crystal; symmetry; system; functional; remark; result
PdNiGeSi; Pmn21; (010) surface, 5.7 Å film; GGA-PBE; -; "average distance from each atom to its closest neighbor 2.374 angstrom; slab thickness d between the centres of the outermost atoms 4.742 angstrom; minimum atomic pair distance r_min 2.297 angstrom"
rock-salt LiCl; Fm-3m; (001) surface, 15.4 Å film; GGA-PBE; doubtful: it includes the strain energy of another functional's geometry; surface formation energy 0.10 J/m2